compound & functional & minimum adatom–Se distance in the ground-state adsorption geometry [angstrom] & height h at the preferred adsorption site, above the top atom of the clean surface [angstrom] & q_Bader at the most stable adsorption site [e] & abs(m_s) of the adatom from Hirshfeld partitioning, lowest-energy adsorption site [Bohr magnetons] \\
\hline
a single Ni adatom on monolayer MoSe2 & r2SCAN+rVV10 & 2.21 & 0.96 & 0.25 & 0.00 \\